Simulation summary

harmonic transition-state theory on optB88-vdW//rev-vdW-DF2 predicts that hydrogen loss from adsorbed SiH$_{3}$Cl (SiH$_{3}$Cl* → SiH$_{2}$Cl* + H*) on the Si-terminated C54-TiSi$_{2}$(111) slab carrying 4.4 preadsorbed CH$_{3}$CH(CH$_{3}$)O/nm² (1.36 nm² cell) (remark: the same calculation in rev-vdW-DF2 missed its lab check on clean surfaces' barriers; the layer has a lower arrangement that the search missed; the surface itself rearranges; counts from the reactant's rearranged layer; the top may be too high, as its layer is in a higher form than the reactant's; the search may have missed a lower arrangement of the layer; any barrier to entering the layer is left out) has a log10 of the unblocked reaction probability per gas-surface encounter at 300 °C (no blocking by the layer) of -6.8.

harmonic transition-state theory on rev-vdW-DF2 gives the elementary step Si$_{3}$H$_{8}$* → SiH$_{3}$SiH$_{2}$* + SiH$_{3}$* over the Si termination of NbSi$_{2}$(10-12) in the presence of preadsorbed chlorine (9.1 atoms/nm²) (1.53 nm² cell) (remark: this method missed its lab check on clean surfaces' barriers; the layer has a lower arrangement that the search missed; the surface itself rearranges; the layer rearranges into a higher form than its reference, and a lower one may exist; the search may have missed a lower arrangement of the layer; may include a further rebuilding of the surface; getting through the layer probably has a higher barrier; only an estimate, as no saddle converged) a log10 of the unblocked reaction probability per gas-surface encounter at 300 °C (no blocking by the layer) of -15.8.